{"formula": "Sr-doped polar orthorhombic ZrO₂ (Pca2₁) with Sr on 6.25% of cation sites and charge-compensating vacancies on 3.12% of O sites", "case": "(001) film at +2% biaxial strain, one quasi-random Zr30Sr2O62 cell", "xc": "r2SCAN", "remark": "not checked against measurements", "a-axis length [angstrom]": 5.416, "cell length b [angstrom]": 5.180, "unit-cell parameter c [angstrom]": 5.092}